Computed values

bare Ir(111) surface, O atom (in C4H10AlO; bonded to C and Al, and to Ir of the surface) of the adsorbed product of the step AlMe2(OiPr) → AlMe(OiPr)* + Me*, surface concentration Γ = 0.98 nm⁻² | r2SCAN on r2SCAN+rVV10 geometries (remark: the product may have lower forms) | Bader effective charge of oxygen in the ground state: -1.27 e | QTAIM charge of O in the presence of the core hole, including the hole's charge: -0.80 e | core-hole-induced increase in the adsorbate's Bader electron count (overestimates CT): 0.51
hydroxylated m-HfO₂(1̄11) termination (per nm²: 2.3 terminal OH, 2.3 μ-OH, 2.3 H₂O), surface O atom (bonded to 3 Hf, and to O of the adsorbate; 1.7 Å below the adsorbate-free surface's top heavy atom) beside adsorbed atomic O, surface concentration Γ = 0.76 nm⁻² | r2SCAN on r2SCAN+rVV10 geometries | Bader effective charge of oxygen in the ground state: -0.79 e